Calculated properties

## (100) Rb₂CdF₂Cl₂ surface (I4/mmm), d_slab = 4.6 Å
r2SCAN+D3(BJ)-ATM results
ionisation energy: 6.6 eV

## (100) Y₃PSb₂ surface (I4/mmm), d_slab = 4.2 Å
r2SCAN meta-GGA results
ionisation energy: 4.3 eV

## (001) SrAgTaS₄ surface (P2₁/m), d_slab = 7.7 Å
r2SCAN+D3(BJ)-ATM+SOC results
ionisation energy: 5.3 eV

## Ge₂Si₁₀H₃, 2D sheet
r2SCAN meta-GGA results
ionisation energy: 4.6 eV

## CsRbHCl (R3m), (11-20) surface, 9.1 Å film
DFT (PBEsol) results
ionisation energy: 3.6 eV

## (110) SrYAgSSe₂ surface (Cmcm), d_slab = 11.8 Å
DFT (PBEsol) results
ionisation energy: 5.0 eV

## CuC₄N₂H₄Cl₂, 2D sheet
PBEsol+SOC results
ionisation energy: 5.4 eV

## (010) InAl₄P₄As surface (Imm2), d_slab = 7.9 Å
r2SCAN meta-GGA results
ionisation energy: 5.3 eV

## strontium dithionate (SrS₂O₆) (R3), 2D sheet, 2 ML
PBEsol+D3(BJ) results
ionisation energy: 8.0 eV

## (112̄0) BaCaS₂ surface (P6₃/mmc), d_slab = 8.3 Å
DFT-LDA results
ionisation energy: 3.9 eV

## (010) GaAl₄P₄As surface (Cm), d_slab = 3.9 Å
HSE06 hybrid DFT results
ionisation energy: 6.4 eV

## Sc2Te3 (P21/m), (010) surface, 10.1 Å film
MS1 results
ionisation energy: 5.4 eV

## PbO2 (Pnma), (001) surface, 11.3 Å film
HSE06 hybrid DFT results
ionisation energy: 8.8 eV

## (010) BeZnS₂ surface (Pmc2₁), d_slab = 12.5 Å
DFT (PBEsol) results
ionisation energy: 6.0 eV

## radium oxide (RaO) (P6₃/mmc), (112̄0) surface, d_slab = 7.8 Å
r2SCAN meta-GGA results
ionisation energy: 2.0 eV

## potassium trifluorostannate(II) (KSnF₃) (R3̄), (101̄1) surface, d_slab = 21.4 Å
r2SCAN meta-GGA results
ionisation energy: 5.1 eV

## (001) FeRhS₄ surface (P2₁/c), d_slab = 11.0 Å
r2SCAN meta-GGA results
ionisation energy: 4.9 eV

## (001) Sn₄OF₆ surface (P2₁2₁2₁), d_slab = 8.0 Å
DFT (PBEsol) results
ionisation energy: 5.8 eV

## (112̄0) Cd₃ZnS₄ surface (R3m), d_slab = 10.1 Å
BEEF-vdW results
ionisation energy: 6.2 eV

## Li₂TeCl₆ (P3̄1m), 2D sheet, 3 ML
HSE06+D3 results
ionisation energy: 7.7 eV

## ZnSeF (C2), (100) surface, 6.8 Å film
r2SCAN+D3(BJ)-ATM results
ionisation energy: 6.6 eV

## (112̄0) TiSi₂C₃ surface (P3m1), d_slab = 9.4 Å
vdW-DF3-opt1 results
ionisation energy: 4.8 eV

## NdTeCl (P4/nmm), (001) surface, 8.0 Å film
DFT (PBEsol) results
ionisation energy: 5.6 eV

## Cd₂HgTe₃, slab model of the (100) surface, t_film ≈ 14 Å, surface ∥ parent {11-20}_hex
DFT (PBEsol) results
ionisation energy: 5.1 eV